First-principles data

Q: What does r2SCAN meta-GGA give for the (010) surface of chromium boride Cr₂B₃ (Cmcm) (top layer Cr, then B)?
A: The moment within spheres of topmost atoms (Cr) is 0.17 μB.

Q: What does r2SCAN meta-GGA give for the (221) surface of YB4 (P4/mbm) (ending in half a plane of B over Y)?
A: The work function is 3.7 eV.
Measurements on YB4 (phase not stated) find a work function of 3.45 eV (1890 K, effective work function, approximate, thermionic emission).

Task: estimate the r2SCAN meta-GGA result for In2VF6 (P21/c).
Answer: formation energy -2.6 eV per atom

Task: estimate the r²SCAN+rVV10 with HSE06 band edges result for a Mg-for-In substitution (Mg(In)) in In₃AgP₂Se₂ (P4̄m2) (2f site at (0.5, 0.5, 0.26)).
Answer: transition level above valence band (0/-1) 0.07 eV and transition level below conduction band (0/-1) 0.88 eV

Q: What does r²SCAN+rVV10 give for the (001) surface of SrSnO2 (Pmmn) (ending in Sn over 2 O)?
A: The cleavage energy is 27.2 meV/Å², the filled surface states above valence top is 0.22 eV and the tensile surface stress averaged over directions is 0.1 N/m.

Q: What does r2SCAN meta-GGA give for the (120) surface of bridgmanite (MgSiO₃) (Pnma) (top layer O, then O and MgO)?
A: The filled surface states above valence top is 0.21 eV, the empty surface states below conduction bottom is 1.43 eV and the tensile surface stress averaged over directions is 0.8 N/m.

Task: estimate the r2SCAN meta-GGA result for the (112) surface of intermetallic Mn₂Au₅ (C2/m) (top layer Mn₂Au₅, then Mn₂Au₅).
Answer: surface energy 1.1 J/m²

Q: What does r2SCAN meta-GGA give for the (100) surface of zinc beryllium sulfide Zn₄BeS₅ (I4̄m2) (top layer Zn₄BeS₅, then Zn₄BeS₅, from the bulk band edges)?
A: The ionization energy is 6.3 eV.